Calculations on ruthenium incorporated on the osmium sublattice (Ru_Os) (site 2 of 2) in OsSi₂ (Cmce, #64) (1 in every 8 substituted) with DD-RSH-CAM yield a calculated largest spacing between adjacent energy levels near the Fermi level of 1.109 eV and a calculated HOMO-LUMO gap of 1.109 eV. When undoped OsSi2 (orthorhombic, Cmce) is measured, the band gap is 1.4 eV.
Calculations on a neutral tin vacancy defect (Vac_Sn) (site 2 of 4) in Sn₄Si₄CGe₇ (Pm, #6) (32 atoms per supercell, pure elements as reference) with DFT-r2SCAN yield an E_f of 2.3 eV.
Calculations on ZnBaSe₂ (001) (Pnma, #62) (7.6 Å slab) with DFT-HSE06 yield an ionization potential of 5.4 eV.
With DFT-HSE06, we obtain for the (100) surface of HfCo4As2 (P42/mnm) (10.4 Å film) a magnetic moment per atom of 1.0 μ_B/atom.
Calculations on bismuth incorporated on the niobium sublattice (Bi_Nb) in NbAlBa₂O₆ (Fm3̄m, #225) (1 in every 4 substituted) with DFT-r2SCAN yield a cell length a of 8.013 Å, an average distance from the impurity site to the 6 nearest atoms of 2.093 Å and an atomic volume change ΔΩ/Ω_0 of 1.413 %.
With DFT-PBEsol, we obtain for FeYF₆ (100) (C2/m, #12) (13.1 Å slab) a specific surface energy of 0.9 J m-2.
With DFT-PBEsol, we obtain for OsRu2Pd4 (C2/m) a polycrystalline P-wave velocity of 5.648 km s⁻¹, a polycrystalline transverse sound velocity of 3.080 km s⁻¹ and a Debye temperature from elastic constants of 423.9 K.
With DFT-PBEsol, we obtain for the (010) surface of CaMg5Ag2 (Immm) (8.7 Å film) a work function Φ of 3.3 eV.
With DFT-PBEsol, we obtain for CoZr₂Si₂ (010) (C2/m, #12) (7.7 Å slab) a specific surface energy of 2.6 J m-2.
With r2SCAN+D4+SOC, we obtain for a neutral gold vacancy defect (Vac_Au) (next to 1 F) in Au₄FBr₃ (Cmm2, #35) (32 atoms per supercell, pure elements as reference) (remark: doubtful: it includes the strain energy of another functional's geometry) an E_f of -0.2 eV.
With DFT-r2SCAN, we obtain for In₄CuPt₂ (101̄1) (R3̄m, #166) (11.0 Å slab) a density of states N(E) averaged over approximately E_F ± 0.2 eV of 0.386 states/eV per atom.
With rVV10, we obtain for PtSSe (Cm, #8) an atomic volume of 20 A^3/atom.
Calculations on HfCa₂O₄ (100) (Pbam, #55) (11.4 Å slab) with vdW-DF-C09 yield a specific surface energy of 1.8 J m-2.
With vdW-DF2, we obtain for a (112̄0)-oriented slab of PdBaAs (about 9 Å thick, with platinum in place of the outermost palladium) a density of states N(E) averaged over approximately E_F ± 0.2 eV of 0.829 states/eV per atom.
With DFT-r2SCAN, we obtain for a neutral platinum vacancy defect (Vac_Pt) in SnPtHf₆ (Pm3̄, #200) (32 atoms per supercell, pure elements as reference) an E_f of 5.4 eV.
With DFT-r2SCAN, we obtain for a neutral cadmium vacancy defect (Vac_Cd) (site 1 of 4) in Zn₃Cd₄S₄Se₃ (R3m, #160) (42-atom supercell) a mean outward NN displacement Δr around the defect of -0.111 Å and a maximum host-atom displacement Δr_max of 0.194 Å.
Calculations on a neutral aluminum antisite on the gallium site (Al_Ga) in a sheet of AlGaSe₃ (30-atom supercell) with DFT-PBEsol (remark: doubtful) yield a CBM depth below vacuum of 4.5 eV.
With DD-r2SCANH, we obtain for antimony incorporated on the selenium sublattice (Sb_Se) in SeO₂ (P2₁2₁2₁, #19) (1 in every 8 substituted) (remark: doubtful) a calculated largest spacing between adjacent energy levels near the Fermi level of 2.626 eV.
With r2SCAN+rVV10, we obtain for Ni substituting for Zn (site 4 of 4) in Ir3Zn7 (P-1) (1 in 21) a substitution energy E_sub of 0.0 eV.
Calculations on Ag₂Pt₄Se₃S₃ (P3m1, #156) with SOGGA yield an enthalpy of formation of -0.3 eV per atom.
Calculations on a neutral bromine vacancy defect (Vac_Br) (site 2 of 3) in MnTlLi₂Br₆ (P1̄, #2) (30-atom supercell) with DFT-HSE06 yield a calculated largest spacing between adjacent energy levels near the Fermi level of 2.705 eV, a calculated HOMO-LUMO gap of 0.000 eV, a cell spin magnetic moment of 13 μB and a largest local magnetic moment (spin contribution) of 4.395 μB.
Calculations on lead incorporated on the aluminum sublattice (Pb_Al) (next to 6 Al, 4 Co and 4 Cu) in Al₅Cu₂Ni₂Co (P4mm, #99) (1 in every 20 substituted) with DFT-PBEsol (remark: doubtful) yield a cell spin magnetic moment of 2.103 μB.
With GW (G0W0 from HSE06), we obtain for ZnAlGaSe4 (Imma) a calculated electronic band gap of 1.7 eV.
With HSE06+D3(BJ), we obtain for TaZr₂HfS₈ (C2/m, #12) a density of states N(E) averaged over approximately E_F ± 0.4 eV of 0.217 states/eV per atom.
Calculations on a neutral S vacancy (site 4 of 8) in Hf4ZrS8Te2 (P3m1) (45-atom cell) with r2SCAN+D3(BJ) yield a density of states N(E) averaged over approximately E_F ± 0.4 eV of 0.310 states/eV per atom.
With DFT-r2SCAN, we obtain for gold incorporated on the rhodium sublattice (Au_Rh) (next to 2 Cu, 6 Mg and 6 Rh) in CuRh₆Mg₅ (C2/m, #12) (1 in every 12 substituted) a cell length a of 7.524 Å, a b-axis lattice constant of 13.05 Å, a c lattice constant of 4.344 Å, an average distance from the impurity site to the 14 nearest atoms of 2.853 Å and an atomic volume change ΔΩ/Ω_0 of 1.018 %.
Calculations on UGeTe (100) (I4/mmm, #139) (4.1 Å slab) with DFT-r2SCAN (remark: doubtful: it includes the strain energy of another functional's geometry) yield a specific surface energy of 0.7 J m-2.
With DFT-r2SCAN, we obtain for Rh₂LaB₂N (100) (I4/mmm, #139) (5.8 Å slab) a specific surface energy of 2.0 J m-2.
Calculations on SnAuAs (112̄0) (P3m1, #156) (7.8 Å slab) with DFT-r2SCAN yield an average nearest-neighbor distance ⟨d_NN⟩ of 2.649 Å, a separation of the film's two opposite outermost atomic planes of 5.869 Å and a shortest interatomic contact of 2.585 Å.
Calculations on indium incorporated on the gallium sublattice (In_Ga) (site 3 of 3) in AlGa₇As₈ (R3, #146) (1 in every 14 substituted) with r2SCAN+D3(BJ) yield a calculated HOMO-LUMO gap of 0.029 eV.
With BEEF-vdW, we obtain for Ni₂RhSc₃ (110) (P4/mmm, #123) (4.4 Å slab) (remark: doubtful: it includes the strain energy of another functional's geometry) a specific surface energy of 1.3 J m-2.
Calculations on NiCo₃SiGe (100) (Pmn2₁, #31) (7.4 Å slab) with DFT-HSE06 (remark: doubtful: it includes the strain energy of another functional's geometry) yield a specific surface energy of 1.4 J m-2.